LDA run on GeAsSe (No. 52), sheet, 1-layer-thick film finished: ΔE_f = -0.06 eV/atom
PET-OMat-S (machine-learned potential) run on CsTl₃Sn₂Cl₁₂ (No. 115) finished: ΔE_f = -1.34 eV/atom
PBE+D3(BJ) run on TaNbV₂Se₁₀ (No. 8) finished: ΔE_f = -0.32 eV/atom
r2SCAN+rVV10 run on beta-PbO (Pbcm), sheet, 1 layer finished: ΔE_f = -1.20 eV/atom
LDA run on TiVP₂Te₆ (No. 5), sheet, 1-layer-thick film (remark: doubtful: it includes the strain energy of another functional's geometry) finished: ΔE_f = -0.05 eV/atom
SCAN run on YNbO₄ (yttrium niobate) (No. 14) (remark: doubtful: it includes the strain energy of another functional's geometry) finished: ΔE_f = -3.44 eV/atom
r²SCAN run on ZrSc₅GaTe₂ (No. 38) finished: ΔE_f = -0.82 eV/atom
PET-OMat-S (machine-learned potential) run on Co₂PtPdNi₈ (No. 6) finished: ΔE_f = 0.00 eV/atom
MACE-MPA-0 (machine-learned potential) run on Pt₃Zn₃Sn₂ (No. 25) finished: ΔE_f = -0.29 eV/atom
SevenNet-0 (machine-learned potential) run on Ge₂SnN₄ (No. 9) finished: ΔE_f = 0.09 eV/atom
PBE run on Bi₂O₂Te (bismuth oxytelluride) (No. 139) finished: ΔE_f = -0.87 eV/atom
rev-vdW-DF2 run on WMoSe₃Te (No. 12), sheet, 1-layer-thick film finished: ΔE_f = -0.42 eV/atom
MACE-MPA-0+D3(BJ) (machine-learned potential) run on Ga₂SeS (No. 160) finished: ΔE_f = -0.64 eV/atom
PBEsol run on CaC2-II (C2/c) finished: ΔE_f = 0.07 eV/atom [measured: CaC2 (I4/mmm): formation enthalpy -14.5 kcal/mol (298 K)]
SevenNet-l3i5 (machine-learned potential) run on Ni₃Ir (No. 221) finished: ΔE_f = 0.05 eV/atom
PBEsol run on ε-tantalum nitride (No. 189) finished: ΔE_f = -1.39 eV/atom [measured: TaN (phase not stated): formation enthalpy -252.3 kJ/mol (298 K)]
LDA run on HfZrSn₂O₈ (No. 16) (remark: doubtful: it includes the strain energy of another functional's geometry) finished: ΔE_f = -2.86 eV/atom
PET-OMAD-S (machine-learned potential) run on ZrTiC₂ (No. 166) finished: ΔE_f = -0.88 eV/atom
r²SCAN run on Sr4AlGaTa2O12 (P4/m) (remark: doubtful: it includes the strain energy of another functional's geometry) finished: ΔE_f = -3.16 eV/atom
PBE+D3(BJ) run on TiBr₂Cl₂ (No. 5) finished: ΔE_f = -1.52 eV/atom
MACE-MPA-0 (machine-learned potential) run on Ga₃As₂PO₁₂ (No. 5) finished: ΔE_f = -1.87 eV/atom
PBEsol run on Li₂TaNbO₆ (No. 12) finished: ΔE_f = -2.68 eV/atom
LDA run on PbSnSeS (C2) finished: ΔE_f = -0.52 eV/atom
PBEsol run on RuAg₂ (No. 225) (remark: doubtful: it includes the strain energy of another functional's geometry) finished: ΔE_f = 1.18 eV/atom